Calculated properties

β-phase Si3N4 (0001) surface with areal densities of 6.0 NH2/nm² and 6.0 NH/nm², band of the symmetric N-H stretch of weakly hydrogen-bonded NH2 bonded to Si (5 modes per cell) at the reacting site before the step N-MoF5* + N2H4 → N-MoF4(NHNH2)* + HF (earlier: MoF6 binds at N-H and loses F as HF; one surface proton had also moved), cell area 1.5 nm²
functional: DFT-PBEsol
remark: not checked against measurements
I_IR per cell (E ⊥ surface): 23 km/mol

HF + Si(OH)2(CH2OH)(OSiH3) → SiF(OH)2(CH2OH) + SiH3(OH) (in water), 1 M undissociated species in pure water, implicit solvent only
functional: ωB97M-V/SMD//B3LYP-D4
remark: checked against only a few measurements; the continuum hydrates HF too weakly
reaction Gibbs energy Δ_rG at 25 °C: -31.3 kJ/mol
reaction electronic energy: -23.6 kJ/mol

baddeleyite-type HfO2, Ag_Hf, charge 0, spin 1/2, about C1 symmetry, nucleus: O with 3 Hf at 2.07 to 2.15 Å, 2.68 Å from the atom with the most spin
functional: DFT-HSE06
¹⁷O principal hyperfine coupling constant (smallest in magnitude): 0.01 MHz
principal component of A(¹⁷O) with the second-largest magnitude: 0.30 MHz
¹⁷O principal hyperfine coupling constant (largest in magnitude): -12.8 MHz
core-polarization contribution to the ¹⁷O isotropic hyperfine coupling constant: 3.43 MHz

h-BN monolayer (free-standing) with a four-atom hole from one N and its three neighbours, 6 rim atoms each holding one H, plus one S atom, at its deepest site
functional: r2SCAN+rVV10
absolute height relative to the sheet midplane: 1.98 Å
net Bader charge of sulfur: -0.26 e
site-projected magnetic moment of S inside its PAW sphere: 0.00 μB
d_min(guest S–sheet N): 1.84 Å
maximum displacement d_max of any atom in the sheet: 0.54 Å
net spin magnetic moment μ_s: 0.00 μB

La2O3 glass, reaction La-O + H2 → La-H + H-O of one molecule with one La-O bond, for one 2.31 Å La–O linkage taken as typical, its attacked La having 5 bonds to O and its outgoing O bridging 4 La at 98°, 103° and 124° to the linkage
functional: r2SCAN+rVV10
remark: this method missed its lab check on reaction energies; a learned potential made the glass; other bonds change too; the search is unsure in glasses with a metal; the attacked bond doesn't fully break
Δ_rG at 25 °C and gas partial pressures of 1 bar each: 0.92 eV
Δ_rG at 400 °C and gas partial pressures of 1 bar each: 1.41 eV
Δ_rG at 900 °C and gas partial pressures of 1 bar each: 2.06 eV

AlN(10-10), with one F on each top Al and one H on each top N, Cl atom (bonded to Al of the surface; accepting an H bond from N) of reacted SiH2Cl2 (split into ClFH2Si (with F from the slab, with no bond to the surface) and Cl (on Al)), θ = 1.08 nm⁻²
functional: r2SCAN ΔSCF on r2SCAN+rVV10 geometries
remark: not checked against measurements; other products may be lower
Cl 2p3/2 core-level shift (CLS) from the line of Cl bound to Si in gas-phase SiH2Cl2: -1.22 eV
initial-state term of ΔE_B(Cl 2p3/2) relative to Cl attached to Si in SiH2Cl2 gas: 0.13 eV
final-state contribution to the Cl 2p3/2 core-level shift relative to Cl bonded to Si in gas-phase SiH2Cl2: -1.35 eV

α-quartz SiO2(0001) with 9.7 geminal silanols per nm², etch step (*O)SiF3 + ClF3(g) → *OClF2 + SiF4(g) (ClF3 breaking the last Si-O back bond; once the site has reacted with 1 HF), 1.44 nm² cell
functional: transition-state theory on r2SCAN+rVV10
remark: this method missed its lab check on barriers; a lower path may exist
log10 reaction rate (s⁻¹ per free site, from gas, 1 Torr, 25 °C): -12.1
log10 reaction rate (s⁻¹ per free site, from gas, 1 Torr, 250 °C): -7.1
log10 reaction rate (s⁻¹ per free site, from gas, 1 Torr, 600 °C): -4.3
log10(k/s⁻¹) for barrier crossing from the adsorbed state at 25 °C: -8.8
log10(k/s⁻¹) for barrier crossing from the adsorbed state at 250 °C: -0.6
log10(k/s⁻¹) for barrier crossing from the adsorbed state at 600 °C: 3.8

amorphous Ga-Zn oxide (Ga:Zn = 1:1), O atom (bonded to 1 Ga and 3 Zn; to 1 Ga and 2 Zn without the defect; 3.06 Å from the defect) at an O vacancy holding two H (charge 0; as two H on metals; the missing O was bonded to 2 Ga and 1 Zn; nearest metals Ga at 1.7 Å, Ga at 2.9 Å, Ga at 3.1 Å, Zn at 3.6 Å and Ga at 3.7 Å)
functional: DFT-r2SCAN
remark: such values missed their lab check; a learned potential made the glass; includes a lasting rearrangement of the glass; the sign means little, as η is near 1
¹⁷O C_Q: 2.27 MHz
asymmetry parameter of the nuclear quadrupole interaction: 0.92